Calculated properties

BaCaGa₄ (Immm) | r2SCAN meta-GGA (remark: metallic, and in good metals electrons carry most of the heat) | Pugh's ductility index (B/G): 1.49 | longitudinal sound velocity: 4.25 km/s | transverse acoustic velocity: 2.53 km/s | v_m: 2.80 km/s | Debye temperature T_D: 280 K | minimum lattice contribution to the thermal conductivity: 0.59 W/mK
RbIBr₄ (C2/c) | r²SCAN+rVV10 | V_zz(Rb): 2.01 ×10²¹ V/m² | asymmetry parameter of the electric field gradient at Rb: 0.78 | magnitude of the Rb quadrupole coupling constant: 6.49 MHz | highest zero-field quadrupole resonance frequency of the Rb nuclei: 3.56 MHz | V_zz(I): -156 ×10²¹ V/m² | asymmetry parameter of the electric field gradient at I: 0.01
SeAt (P-1) | r²SCAN+rVV10 shifted to the HSE06 gap | computed absorption edge offset above E_g: 0.18 eV | threshold energy for direct absorption of 10 per micrometer: 1.52 eV | direct absorption coefficient at 589 nm: 24 per μm | η_max of an ideal 0.5 μm thick solar cell (direct transitions only): 27.3 %
TiCu4ZnAl2 (P4/mmm) | r2SCAN meta-GGA | mean atoms-in-molecules (AIM) basin volume for Ti: 10.3 Å^3 | mean atoms-in-molecules (AIM) basin volume for Cu: 16.0 Å^3 | mean atoms-in-molecules (AIM) basin volume for Zn: 12.5 Å^3 | mean atoms-in-molecules (AIM) basin volume for Al: 9.2 Å^3
AgInSnS₄ (Imma) | r2SCAN meta-GGA | V_zz(Sn): -4.27 ×10²¹ V/m² | asymmetry parameter of the electric field gradient at Sn: 0.57
Cs4NaAg3F12 (I4/mmm) | r2SCAN meta-GGA | CBM effective mass: 1.50 m_e
MgGaTe3 (P21/m) | r²SCAN+rVV10 | density of states at the Fermi level: 0.16 per eV per atom
La₁₁Pd₄Ag₉ (Cmmm) | r2SCAN meta-GGA | La 5d partial density of states at the Fermi level per eV per La atom: 1.14 | La 4f partial density of states at the Fermi level per eV per La atom: 0.12 | Pd 4d partial density of states at the Fermi level per eV per Pd atom: 0.10 | Ag 4d partial density of states at the Fermi level per eV per Ag atom: 0.058
FeRuPtAl (F-43m) | r2SCAN meta-GGA | ε_2^inter(0.5 eV): 19 | ε_2^inter(0.75 eV): 15 | ε_2^inter(1 eV): 17 | ε_2^inter(1.25 eV): 18 | ε_2^inter(1.5 eV): 17 | ε_2^inter(2 eV): 25
RbPaGeO₅ (C2/c) | r2SCAN meta-GGA | hole effective mass at 4 degrees from the crystallographic c direction: 1.1 m_e | hole effective mass at 4° from the normal to the bc plane: 11 m_e | m_h* along b: 14 m_e
CaAg₄Zn₂Al (R-3m) | r2SCAN meta-GGA | density of states at the Fermi level: 0.30 per eV per atom
CaCuP2O7 (P-1) | r2SCAN meta-GGA | normalized volume derivative of the magnetic moment, (V/M)(dM/dV): -0.02 | incompressibility K: 57.9 GPa